Ge(111):H (1 H per top Ge), etch step (*Ge)SiHF2 → *GeF + SiHF(g) (SiHF leaving), 1.25 nm² cell | HSE06-D3(BJ)//r2SCAN+rVV10 with a ωB97M-V cluster correction (remark: r2SCAN+rVV10 missed its lab check on desorption) | energy change on reaction to the separated products: 3.44 eV
reaction Al(iPr-amd)* → Al* + iPr-amd* on Al/Cu-terminated θ-CuAl2(101), iPr-amd: N,N'-diisopropylacetamidinate | rev-vdW-DF2 (remark: this method puts whole depositions too far uphill) | reaction energy at infinite separation of the adsorbed species: 0.13 eV